## PrCuAl3 in I4mm
r²SCAN results
density ρ: 4.97 g/cm3
energy above the convex hull of competing phases: -25 meV atom⁻¹
total density of states (TDOS) at E_F: 0.26 per eV per atom

## Nb3Pb2Rh2 in I4/mmm
r²SCAN+rVV10 results
density ρ: 10.74 g/cm3
cohesive energy: 5.54 eV per atom
total density of states (TDOS) at E_F: 0.831 per eV per atom

## benitoite-type BaO9Si3Zr
r²SCAN results
density ρ: 3.78 g/cm3
energy above the convex hull of competing phases: -10 meV atom⁻¹
cohesive energy: 6.67 eV per atom
experiment: density = 3.82 g/cm³ (bazirite, natural mineral)

## Er2Pt in Fm-3m
r²SCAN results
density ρ: 11.37 g/cm3
energy above the convex hull of competing phases: 72 meV atom⁻¹
total density of states (TDOS) at E_F: 0.67 per eV per atom

## CuGaLa2Si in Cmcm
r²SCAN results
density ρ: 6.11 g/cm3
cohesive energy: 4.51 eV per atom
total density of states (TDOS) at E_F: 0.539 per eV per atom

## InO4Rb2Sc in C2/m
r²SCAN results
density ρ: 5.42 g/cm3
energy above the convex hull of competing phases: 22 meV atom⁻¹
cohesive energy: 4.72 eV per atom

## Be9Te6Se2Br2 in Pmm2
r²SCAN+rVV10 results
density ρ: 4.71 g/cm3
energy above the convex hull of competing phases: 39 meV atom⁻¹
cohesive energy: 3.70 eV per atom

## NiPt2Sb3Zn3 in P3m1
GGA-PBE results
density ρ: 9.54 g/cm3
energy above the convex hull of competing phases: 42 meV atom⁻¹
cohesive energy: 3.37 eV per atom
total density of states (TDOS) at E_F: 0.37 per eV per atom

## Ge2N3Na in Imm2
r²SCAN results
density ρ: 4.76 g/cm3
energy above the convex hull of competing phases: 75 meV atom⁻¹
cohesive energy: 4.13 eV per atom

## O3-CoLiO2
r²SCAN results
density ρ: 5.12 g/cm3
energy above the convex hull of competing phases: -53 meV atom⁻¹
cohesive energy: 4.75 eV per atom
experiment: density = 5.1 g/cm³ (layered, theoretical density)

## GeLiRuSc in F-43m
r²SCAN results
density ρ: 6.30 g/cm3
cohesive energy: 4.42 eV per atom
total density of states (TDOS) at E_F: 0.708 per eV per atom

## Bi4O9Sm2 in P2_12_12
r²SCAN results
density ρ: 8.16 g/cm3
energy above the convex hull of competing phases: 16 meV atom⁻¹

## CrO5Ti in P-1
r²SCAN+rVV10 results
density ρ: 3.67 g/cm3
energy above the convex hull of competing phases: 31 meV atom⁻¹
cohesive energy: 5.66 eV per atom

## AgO3Ta in R-3c
r²SCAN results
density ρ: 9.23 g/cm3
energy above the convex hull of competing phases: -1 meV atom⁻¹
cohesive energy: 6.10 eV per atom
experiment: AgO3Ta (perovskite type): density = 9.244 g/cm³ (X-ray cell volume)

## BaITe in C2/m
rev-vdW-DF2 results
density ρ: 5.52 g/cm3
energy above the convex hull of competing phases: 68 meV atom⁻¹

## BaP2Ru2 in I4/mmm
GGA-PBE results
density ρ: 6.64 g/cm3
cohesive energy: 5.43 eV per atom
total density of states (TDOS) at E_F: 0.34 per eV per atom

## CaPd3 in Pm-3m
GGA-PBE results
density ρ: 8.48 g/cm3
cohesive energy: 3.76 eV per atom
total density of states (TDOS) at E_F: 0.87 per eV per atom

## Al2KRbSi2 in Pmma
r²SCAN results
density ρ: 2.49 g/cm3
cohesive energy: 3.15 eV per atom
total density of states (TDOS) at E_F: 0.154 per eV per atom

## CoFeLaP2 in I-4m2
r²SCAN results
density ρ: 6.63 g/cm3
energy above the convex hull of competing phases: 36 meV atom⁻¹
cohesive energy: 4.97 eV per atom
total density of states (TDOS) at E_F: 0.45 per eV per atom

## C5Ga2Nb2Ti4 in P-3m1
r²SCAN results
density ρ: 5.98 g/cm3
energy above the convex hull of competing phases: 33 meV atom⁻¹
cohesive energy: 6.58 eV per atom
total density of states (TDOS) at E_F: 0.40 per eV per atom

## CsSrI3 in Pm-3m
r²SCAN+rVV10 results
density ρ: 3.89 g/cm3
energy above the convex hull of competing phases: 56 meV atom⁻¹
cohesive energy: 3.27 eV per atom
experiment: CsSrI3 (Cmcm): density = 4.25 g/cm³ (single crystal, Eu-doped)

## AsAuTh in P4/nmm
r²SCAN+rVV10 results
density ρ: 11.53 g/cm3
cohesive energy: 5.47 eV per atom
total density of states (TDOS) at E_F: 0.14 per eV per atom

## MgAl2S4 in Fd-3m
GGA-PBEsol results
density ρ: 2.62 g/cm3

## In2Na2O3Rb2 in P-1
optB86b-vdW results
density ρ: 3.99 g/cm3
energy above the convex hull of competing phases: 56 meV atom⁻¹

## B4Ru5Y2 in Fmmm
r²SCAN results
density ρ: 8.04 g/cm3
energy above the convex hull of competing phases: 24 meV atom⁻¹
cohesive energy: 6.40 eV per atom
total density of states (TDOS) at E_F: 0.61 per eV per atom

## IrPtSi3 in P-3m1
r²SCAN results
density ρ: 10.08 g/cm3
energy above the convex hull of competing phases: 69 meV atom⁻¹
cohesive energy: 5.93 eV per atom
total density of states (TDOS) at E_F: 0.25 per eV per atom

## Pt5GaP in P4/mmm
r²SCAN results
density ρ: 16.94 g/cm3
energy above the convex hull of competing phases: -15 meV atom⁻¹
cohesive energy: 5.44 eV per atom
total density of states (TDOS) at E_F: 0.14 per eV per atom

## tetragonal O3PbV
r²SCAN+U results
density ρ: 7.42 g/cm3

## Al6C4MgO4Si in P3m1
r²SCAN results
density ρ: 3.05 g/cm3
energy above the convex hull of competing phases: 70 meV atom⁻¹
cohesive energy: 5.85 eV per atom

## Al4P3S2Tl in P-4m2
rev-vdW-DF2 results
density ρ: 3.57 g/cm3
energy above the convex hull of competing phases: 34 meV atom⁻¹

## BiTa9 in Pmmn
r²SCAN+rVV10 results
density ρ: 15.38 g/cm3
energy above the convex hull of competing phases: 91 meV atom⁻¹
cohesive energy: 7.67 eV per atom
total density of states (TDOS) at E_F: 1.10 per eV per atom

## F7InPb in P2_1
r²SCAN+rVV10 results
density ρ: 6.15 g/cm3
energy above the convex hull of competing phases: 25 meV atom⁻¹
cohesive energy: 3.74 eV per atom